DFT results

Cs2AgCmBr6 (space group Fm-3m) was studied in r²SCAN+rVV10, where its ΔE to next VB (same spin) equals 0.00 eV.